HfMnSi [Pnma] / r2SCAN meta-GGA / compression modulus: 138 GPa
Mo36N19 [C2/m] / r2SCAN meta-GGA / compression modulus: 325 GPa
LaSc2O4 [Cmcm] / r2SCAN meta-GGA / compression modulus: 171 GPa
Zr5ZnSb2 [Pnma] / r²SCAN+rVV10 / compression modulus: 117 GPa
Cu13O7 [C2/m] / r²SCAN+U+rVV10 / compression modulus: 102 GPa
BeGa2SiN4 [I-42m] / r2SCAN meta-GGA / compression modulus: 213 GPa
Sc2ZrRu2CuAg [I4mm] / r2SCAN meta-GGA / compression modulus: 140 GPa
TiV2O7 [C2/c] / r²SCAN+U+rVV10 / compression modulus: 158 GPa
Li10RhIrPd8In12 [F-43m] / r²SCAN+rVV10 / compression modulus: 92 GPa
Cu2Ga4O7 [C2/m] / r²SCAN+U / compression modulus: 176 GPa
NaPdIn2 [Fm-3m] / r2SCAN meta-GGA / compression modulus: 65 GPa
KInGe4Se10 [I-4] / r²SCAN+rVV10 / compression modulus: 13 GPa
VRh [P4/mmm] / r2SCAN meta-GGA / compression modulus: 254 GPa
Ba5W4O15 [P63/mmc] / r²SCAN+rVV10 / compression modulus: 128 GPa
Ta2NiS6 [Cmc21] / r²SCAN+rVV10 / compression modulus: 45 GPa
KMn2(PO4)3 [R-3] / r²SCAN+U / compression modulus: 78 GPa
Ti3Ni [Pm-3n] / r2SCAN meta-GGA / compression modulus: 139 GPa
Cs2Sc2Ti3O10 [C2/c] / r²SCAN+U+rVV10 / compression modulus: 76 GPa
Hf2TiSn2C2 [R-3m] / r2SCAN meta-GGA / compression modulus: 135 GPa
Zr2NF2 [P-3m1] / r2SCAN meta-GGA / compression modulus: 71 GPa
LiAl2SbTe2 [I-4m2] / r²SCAN+D4 / compression modulus: 38 GPa
MgTi3O7 [P-1] / r2SCAN meta-GGA / compression modulus: 180 GPa
MgAlBO4 [P1] / r2SCAN meta-GGA / compression modulus: 181 GPa
Cd2Pt2O7 [Fd-3m] / r2SCAN meta-GGA / compression modulus: 184 GPa
TiTa4N5 [R-3m] / r2SCAN meta-GGA / compression modulus: 343 GPa
MnWSb7(BF4)7F36 [Cmm2] / r²SCAN+rVV10 / compression modulus: 16 GPa
Ba3ZnO4 [I-43d] / r2SCAN meta-GGA / compression modulus: 58 GPa
Ni2Zn2Ge [P-3m1] / r2SCAN meta-GGA / compression modulus: 139 GPa
Pt2AuSn2Te2 [P-3m1] / r2SCAN meta-GGA / compression modulus: 52 GPa
Sr2AlV2O9 [P21/m] / r²SCAN+U / compression modulus: 54 GPa
Cs2Sr2TiTa2O10 [Fmm2] / r2SCAN meta-GGA / compression modulus: 70 GPa
Fe5Si2Te2 [P42/m] / r2SCAN meta-GGA / compression modulus: 62 GPa